r2SCAN+rVV10 predicts that Ta6Nb3Te2S3 in P21/m, #11 has a ratio of the second-greatest to the greatest of the three principal plasma energies of 0.85 and a share of sunlight that a flat surface absorbs of 45 %.